Calculations on ordered Mg0.5Cd0.5GeP2 (space group R3m) (2 + 2 superlattice) with GGA-PBEsol yield a volume of 23 Å3/atom. Calculations on ordered ZrIn0.5Al0.25Ga0.25 (space group Cmmm) (1 + 1 superlattice) with OFR2 yield a volume of 20 Å3/atom. With HSE, we obtain for AgAuIn4 (space group P-3m1) (2 + 2 superlattice) a volume of 23 Å3/atom. Calculations on V2IrRh (space group Cmmm) (1 + 1 superlattice) with GGA-PBEsol yield a volume of 13 Å3/atom. With SevenNet-0 (machine-learned potential), we obtain for LaYTa2O8 (space group P2) (1 + 1 superlattice) a volume of 13 Å3/atom. Calculations on Cu2AuGaSe2S2 (space group P-42m) (2 + 2 superlattice) with MACE-MPA-0 (machine-learned potential) yield a volume of 21 Å3/atom. With TM, we obtain for MoCr5AlGa (space group P-4m2) (2 + 2 superlattice) a volume of 12 Å3/atom. With PET-OMAD-S (machine-learned potential), we obtain for Pb3SnSe2S2 (space group Pmm2) (2 + 2 superlattice) a volume of 27 Å3/atom.